DFT results

IrPt4Ag3 in P3m1 by MS-B86bl -> DOS within ~0.2 eV of EF 1.170 states/eV per atom, spin polarisation of the electronic states near the Fermi level 1.72 %